Calculated properties

Ba2TiSnO6 [Fm-3m] / PBEsol / heat of formation -2.77 eV per atom
TaWAl6 [P4/mmm] / PET-MAD-S 1.6 (machine-learned potential) / incompressibility 137 GPa